Calculated properties

Crystal & System & Theory & Remark & Internuclear distance of the carbon-hydrogen bond [Å] & C–C bond length [Å] & z coordinate relative to the highest non-hydrogen atom of the slab without adsorbate [Å] \\
\hline
OH-terminated amorphous SiO₂ (4.1 OH nm⁻²) & C atom (in C4H12NSi; bonded to 3 H and C; one of 2 alike) of the adsorbed product of the step O-H* + SiH2(NEt2)2 → O-SiH2(NEt2)* + HNEt2, coverage 0.69 per nm² & r2SCAN+rVV10 & one small patch, and a learned potential made the glass; the surface is metastable, as it has a lower form; the product may have lower forms & 1.09 & 1.52 & -0.2 \\